Calculated properties

r²SCAN+rVV10 run on Cmcm ZrSi2(010) on Fm-3m NaCl(100) (remark: this method failed a lab check: work of separation) finished: ideal work of separation (W_sep) = 0.41 J m⁻²
r²SCAN+rVV10 run on GeO2(10-11) (P3121) grown on P2O5(100) (Pnma) finished: ideal work of separation (W_sep) = 0.31 J m⁻²